| Formula | Symmetry | Case | Functional | Calculated band gap [eV] | observed |
|---|---|---|---|---|---|
| Y3AgAl5 | P-62m | - | LDA (VWN) | 0.00 | - |
| Rb2HCl | P4/mmm | - | HSE06 hybrid DFT | 4.32 | - |
| L12 trinickel aluminide | - | (110) plane strained biaxially by +3.6%, remaining dimensions unchanged | WC | 0.00 | unstrained Ni3Al (Cu3Au type, Pm-3m): band gap = 0 eV (a metal, no gap) |
| Ti2NbAu | P4/mmm | - | HSE06 hybrid DFT | 0.00 | - |
| BaLaCu2Sn2 | P-3m1 | - | HSE06 hybrid DFT | 0.00 | - |
| InGaPSb | Pmm2 | [100] axis strained uniaxially by -1.5% | r2SCAN meta-GGA | 0.17 | - |
| Y2Rh2Cu | Immm | - | HSE06 hybrid DFT | 0.00 | - |
| 3R-molybdenum(IV) sulfide | R3m | +2.4% [1-100]/[0001] shear strain | RS-DDH | 1.44 | - |
| PbGe3Si2N8 | R-3m | - | DD-r²SCANH | 2.18 | - |
| Sr2PdLiN | P4/mmm | - | r2SCAN meta-GGA | 0.00 | - |
| Mg2CdZn3Te6 | P3m1 | (0001) plane strained biaxially by +2.4%, remaining dimensions unchanged | GW (G0W0 from HSE06) | 2.37 | - |
| CuSnTe2 | R-3m | - | HSE06 hybrid DFT | 0.00 | - |